DFT results

monoclinic ZnRu2(NH3)6Br7 (P2_1/m, monoclinic) / r2SCAN+rVV10 / VBM offset between the two spin channels 0.09 eV / width of the fully spin-polarized energy window above the CBM 1.27 eV
trigonal SrAlPuO6 (P-31c, trigonal) / r2SCAN+U / VBM offset between the two spin channels 0.10 eV / width of the fully spin-polarized energy window above the CBM 0.29 eV
hexagonal Ra6EuCl2F12 (P-6, hexagonal) / r²SCAN / VBM offset between the two spin channels 5.38 eV / width of the fully spin-polarized energy window above the CBM 0.07 eV
Cs2BaUSe4 (P2/m) / r2SCAN+rVV10 / VBM offset between the two spin channels 0.93 eV / width of the fully spin-polarized energy window above the CBM 0.99 eV
triclinic C26H32N4NiO4P2S4 (P-1, triclinic) / r2SCAN+rVV10 / VBM offset between the two spin channels 0.47 eV / width of the fully spin-polarized energy window above the CBM 0.68 eV
triclinic C14H32B2CoO18 (P-1, triclinic) / r2SCAN+rVV10 / VBM offset between the two spin channels 0.93 eV / width of the fully spin-polarized energy window above the CBM 0.03 eV
monoclinic EuYSi2O7 (C2, monoclinic) / r²SCAN / VBM offset between the two spin channels 0.38 eV / width of the fully spin-polarized energy window above the CBM 3.85 eV
monoclinic BaCuRuF7 (Cc, monoclinic) / r²SCAN / VBM offset between the two spin channels 0.41 eV / width of the fully spin-polarized energy window above the CBM 1.39 eV